Calculations on Rh6Bi3Te8Se (P1) (far configuration) with HSE06 yield a computed HOMO-LUMO gap of 0.072 eV. Calculations on LaSnO (P4/nmm) with HSE06 yield a density of states within about 0.2 eV of the Fermi energy of 0.196 states/eV per atom. Calculations on a neutral gold-on-aluminum antisite in HfAuAl (F-43m) (48-atom cell, μ_i = μ_i(pure element)) with PET-OMat-S (machine-learned potential) yield a defect formation energy of 0.61 eV. Calculations on the (110) surface of Ni2AgSi (P4/mmm) (7.7 Å slab) with r2SCAN yield a surface formation energy of 1.41 J m⁻². Calculations on the neutral copper vacancy in La2PdCuGe2 (P-6m2) (24-atom host supercell) with r2SCAN+SOC yield a density of states within about 0.4 eV of the Fermi energy of 0.558 states/eV per atom. With r2SCAN, we obtain for Cd2HgSeTe2 (Cmc21) a directional harmonic mean hole mass ⟨1/m_h*⟩⁻¹ of 0.184 m₀. Calculations on the (001) surface of Mg5In2Sn2 (C2/m) (18.5 Å slab) with r2SCAN+SOC yield a density of states within about 0.2 eV of the Fermi energy of 0.347 states/eV per atom. Calculations on molybdenum incorporated on the titanium sublattice in 1T-TiSe2 (1/9 substitution) with mBEEF yield a density of states within about 0.4 eV of the Fermi energy of 0.251 states/eV per atom, a near-E_F spin polarization of 30.52 %, a M_tot per cell of 2.303 μ_B and a maximum local spin moment of 1.809 μ_B. With SevenNet-l3i5 (machine-learned potential), we obtain for the (100) surface of Cr8N (P42/mnm) (8.2 Å slab) a surface formation energy of 3.22 J m⁻². Calculations on the neutral strontium vacancy in SrPdAg4 (P-6m2) (36-atom host supercell) with HSE06 yield a density of states within about 0.4 eV of the Fermi energy of 0.229 states/eV per atom. Calculations on the (10-10) surface of AuBi2Sb (R-3m) (7.4 Å slab) with LDA yield a vacuum work function of 4.44 eV. With r2SCAN, we obtain for the (110) surface of TaMoN (P4/nmm) (10.8 Å slab) a density of states within about 0.2 eV of the Fermi energy of 0.354 states/eV per atom. Calculations on a neutral As vacancy in YbZn2As2 (P-3m1) (30-atom cell) with MS1 (remark: doubtful) yield a density of states within about 0.4 eV of the Fermi energy of 0.157 states/eV per atom. With r2SCAN+rVV10+SOC, we obtain for the (101) surface of HfMoN (P4/nmm) (8.8 Å film) a computed bandgap of 0.00 eV. Calculations on the (110) surface of Rb2KCoH6 (Fm-3m) (11.7 Å slab) with PBEsol yield a surface formation energy of 0.40 J m⁻². With vdW-DF3-opt2, we obtain for Zr2Si (I4/mcm) a density of states within about 0.4 eV of the Fermi energy of 0.617 states/eV per atom.